When rhombohedral Sc₂InTe (R3m) is calculated with hybrid DFT (HSE06), the lowest zone-center optical phonon frequency (negative if imaginary) is 75.82 1/cm.
We ran DFT-PBEsol on rhombohedral Ta₂Fe₃Mn (R3̄m) (remark: doubtful) and found that its lowest zone-center optical phonon frequency (negative if imaginary) is 106.2 1/cm.
When YPdZn (Cmcm) is calculated with PET-OMAD-S (machine-learned potential), the lowest zone-center optical phonon frequency (negative if imaginary) is 88.78 1/cm.
We ran DFT-PBEsol on orthorhombic PbSi₃CGe₃ (Amm2) (+1.5% (010) biaxial strain) and found that its lowest zone-center optical phonon frequency (negative if imaginary) is 42.66 1/cm.
We ran hybrid DFT (HSE06) on tetragonal ZrIn₂Ga (I4/mmm) (under an applied pressure of 1 GPa) and found that its lowest zone-center optical phonon frequency (negative if imaginary) is 90.59 1/cm.
We ran hybrid DFT (HSE06) on ScNiSn (F-43m) and found that its lowest zone-center optical phonon frequency (negative if imaginary) is 161.7 1/cm.
When monoclinic ordered HfPtZn₀.₅Hg₀.₅ (C2/m) (-0.8% (001) biaxial strain) is calculated with DFT (r2SCAN), the lowest zone-center optical phonon frequency (negative if imaginary) is 55.69 1/cm.
When trigonal ordered In₀.₂₅Ga₀.₇₅Te₀.₇₅S₀.₂₅ (P3m1) (+2% (0001) biaxial strain) is calculated with rVV10, the lowest zone-center optical phonon frequency (negative if imaginary) is 17.52 1/cm.
We ran PET-OMat-S (machine-learned potential) on rhombohedral ordered Cd₀.₆Hg₀.₄Se (R3m) (+0.5% (101̄0) biaxial strain) and found that its lowest zone-center optical phonon frequency (negative if imaginary) is 18.30 1/cm.
We ran DFT (r2SCAN) on Sr3Ca3Pt3Ag2Au (C2) and found that its lowest zone-center optical phonon frequency (negative if imaginary) is 50.78 1/cm.
When monoclinic SiSe₂F₅ (C2/m) (sheared by +0.75% between the [100] and [010] axes) is calculated with HSE06+D3(BJ), the lowest zone-center optical phonon frequency (negative if imaginary) is 42.62 1/cm.
We ran DFT-PBEsol on cubic GeP₂ (Pa3̄) (under an applied pressure of 16 GPa) and found that its lowest zone-center optical phonon frequency (negative if imaginary) is 85.04 1/cm.